First-principles data

[r2SCAN+rVV10] a free-standing (101) film of 6 cation layers cut from tetragonal (P42/nmc) Hf0.5Zr0.5O2, indexed on a 3.6 × 3.6 × 5.2 Å cell, Hf and Zr in alternate planes, with 2 H2O taken up on each face, doped with 1 La for Hf and 1 interstitial H per 45 Å² cell, dopants in the second cation layer at the face with the higher vacuum level before doping (remark: not checked against measurements): solution energy (taking up hexagonal La2O3 and H2O and giving off monoclinic HfO2) = -0.545 eV per La
[PBEsol on r2SCAN+rVV10 geometries] freestanding (-111)-oriented monoclinic ZrO2 (P21/c) thin film with a thickness of 6 cation layers, dopants in the second cation layer: 2 La for Zr and 1 O vacancy in a bare 2×1 cell of 89 Å² (remark: not checked against measurements): solution energy (taking up hexagonal La2O3 and giving off monoclinic ZrO2) = 0.682 eV per La, change on doping in the vacuum-level step (face near the dopants minus far face) = -0.17 eV